Simulation summary

[PET-OMat-S (machine-learned potential)] Ga₄Al₄N₇As (Pm, no. 6): lowest zone-center optical phonon frequency (negative if imaginary) = 86.46 1/cm
[LDA] CuPtSb (F4̄3m, no. 216): lowest zone-center optical phonon frequency (negative if imaginary) = 142.0 1/cm
[LDA] Al₅InSb₆ (P31m, no. 157), +1% equibiaxial strain in (0001): lowest zone-center optical phonon frequency (negative if imaginary) = 41.16 1/cm
[r²SCAN+D3(BJ)] GeC (P63/mmc), at 1 GPa (remark: doubtful): lowest zone-center optical phonon frequency (negative if imaginary) = 49.11 1/cm
[PET-MAD-S 1.6 (machine-learned potential)] B₂NP (R3m, no. 160), +2% equibiaxial strain in (0001): lowest zone-center optical phonon frequency (negative if imaginary) = 311.1 1/cm
[PBE+D3(BJ)] CdI2-type hafnium diselenide, +0.5% equibiaxial strain in (0001): lowest zone-center optical phonon frequency (negative if imaginary) = 99.40 1/cm
[PBE+D3(BJ)] Ca₂O (R3̄m, no. 166): lowest zone-center optical phonon frequency (negative if imaginary) = 119.8 1/cm
[GGA-PBE] GaB₂As₃ (Imm2, no. 44), +1% equibiaxial strain in (001): lowest zone-center optical phonon frequency (negative if imaginary) = 98.10 1/cm